- orthorhombic ordered Al0.6In0.4N [Immm], in the unit cell of Sc3In2N5: DFT-LDA (remark: doubtful) electron band mass 0.25 m₀